a free-standing (110) film of 6 cation layers cut from tetragonal (P42/nmc) HfO2, indexed on a 3.6 × 3.6 × 5.2 Å cell, in-plane lattice relaxed, with areas as cut, bare, held to its symmetry
functional: r2SCAN+rVV10
remark: this method missed its lab check; keeps its phase only while its symmetry is held
change from the bulk in the spacing between cation layers 1 and 2 (counted from the surface, mean of both faces): 3.3 %
change from the bulk in the spacing between cation layers 2 and 3 (counted from the surface, mean of both faces): 1.8 %
change from the bulk in the spacing between cation layers 3 and 4 (counted from the surface, mean of both faces): 1.2 %

m-Hf<sub>0.5</sub>Zr<sub>0.5</sub>O<sub>2</sub> (011) slab in vacuum (P21/c, 8 cation layers), Hf and Zr in alternate planes, bare
functional: r2SCAN+rVV10
remark: this method missed its lab check
change from the bulk in the spacing between cation layers 1 and 2 (counted from the surface, mean of both faces): -17.5 %
change from the bulk in the spacing between cation layers 2 and 3 (counted from the surface, mean of both faces): 6.1 %
change from the bulk in the spacing between cation layers 3 and 4 (counted from the surface, mean of both faces): -3.5 %
change from the bulk in the spacing between cation layers 4 and 5 (counted from the surface, mean of both faces): 1.7 %

2-cation-layer brookite TiO<sub>2</sub>(111) slab in vacuum, indexed on a 9.2 × 5.4 × 5.1 Å cell, bare
functional: r2SCAN+rVV10
remark: this method missed its lab check
change from the bulk in the spacing between cation layers 1 and 2 (counted from the face with the higher vacuum level): -1.3 %

m-ZrO<sub>2</sub> (010) slab in vacuum (P21/c, 6 cation layers), with 1 HF taken up on each face per 27 Å² cell
functional: r2SCAN+rVV10
remark: not checked against measurements
change from the bulk in the spacing between cation layers 1 and 2 (counted from the surface, mean of both faces): 0.1 %
change from the bulk in the spacing between cation layers 2 and 3 (counted from the surface, mean of both faces): 0.4 %
change from the bulk in the spacing between cation layers 3 and 4 (counted from the surface, mean of both faces): -0.1 %

a free-standing (10-10) film of 6 cation layers cut from wurtzite (P63mc) GaN, bare
functional: r2SCAN+rVV10
remark: this method missed its lab check
change from the bulk in the spacing between cation layers 1 and 2 (counted from the surface, mean of both faces): -2.7 %
change from the bulk in the spacing between cation layers 2 and 3 (counted from the surface, mean of both faces): -0.5 %
change from the bulk in the spacing between cation layers 3 and 4 (counted from the surface, mean of both faces): -0.3 %

unsupported MgO(100) film (NaCl structure, Fm-3m, 4 cation layers), bare
functional: r2SCAN+rVV10
remark: this method missed its lab check
change from the bulk in the spacing between cation layers 1 and 2 (counted from the surface, mean of both faces): -1.1 %
change from the bulk in the spacing between cation layers 2 and 3 (counted from the surface, mean of both faces): 0.5 %

a free-standing (001) film of 3 cation layers cut from rutile (P42/mnm) GeO2, bare, held to its symmetry
functional: r2SCAN+rVV10
remark: this method missed its lab check; keeps its phase only while its symmetry is held
change from the bulk in the spacing between cation layers 1 and 2 (counted from the surface, mean of both faces): -7.2 %

a free-standing (10-10) film of 6 cation layers cut from wurtzite (P63mc) AlN, in-plane lattice relaxed, with areas as cut, bare
functional: r2SCAN+rVV10
remark: this method missed its lab check
change from the bulk in the spacing between cation layers 1 and 2 (counted from the surface, mean of both faces): -3.1 %
change from the bulk in the spacing between cation layers 2 and 3 (counted from the surface, mean of both faces): -0.8 %
change from the bulk in the spacing between cation layers 3 and 4 (counted from the surface, mean of both faces): -0.5 %